Computed values

At the r²SCAN ΔSCF on r²SCAN+rVV10 geometries level, a surface Al atom (bonded to 5 O, and to Cl of the adsorbate; level with the adsorbate-free surface's top heavy atom) beside reacted SiMe3Cl (split into C3H9Si (on O) and Cl (on Al)) on Al₂O₃(11̄02) (α phase, clean surface) (areal coverage of 0.82 per square nanometer) (remark: its lab check passed, but had no case like this; its calibration, in a metal, may not carry over; other products may be lower) shows an Al 2p3/2 core ionization energy (relative to the vacuum level of the surface with no adsorbate, calibrated using one experimental peak) of 79.12 eV. At the r²SCAN ΔSCF on r²SCAN+rVV10 geometries level, a surface Al atom (bonded to 3 N, and to F of the adsorbate; 0.1 Å below the adsorbate-free surface's top heavy atom) beside intact adsorbed hexafluorobutadiene on clean (101̄0)-oriented AlN surface (areal coverage of 1.08 per square nanometer) (remark: its lab check passed, but had no case like this; its calibration, in a metal, may not carry over; at best metastable, as a reacted form is lower) shows an Al 2p3/2 core ionization energy (relative to the vacuum level of the surface with no adsorbate, calibrated using one experimental peak) of 78.30 eV. According to r²SCAN ΔSCF on r²SCAN+rVV10 geometries, a surface Al atom (bonded to 9 Al, and to O of the adsorbate; level with the adsorbate-free surface's top heavy atom; one of 2 alike) beside reacted Mo(CO)6 (split into C6MoO5 (on Al) and O (on Al)) on bare Al(111) (coverage 0.91 per nm²) (remark: its lab check passed, but had no case like this; other products may be lower) has an Al 2p3/2 core-level binding energy (CLBE, Fermi-level reference, aligned to one measured peak) of 73.08 eV, a XPS chemical shift of Al 2p3/2 from the substrate component of 0.43 eV, an initial-state component of the Al 2p3/2 binding energy shift with respect to the substrate line of 0.31 eV and a final-state contribution to the Al 2p3/2 core-level shift relative to the substrate peak of 0.12 eV.